Simulation summary

Task: estimate the r2SCAN+rVV10 result for SiHMe3 adsorbed on a free monolayer of WS2 (coverage 0.72 per nm², intact) (remark: not checked against measurements).
Answer: E$_{ad}$ (negative values indicate attraction to the surface) -0.32 eV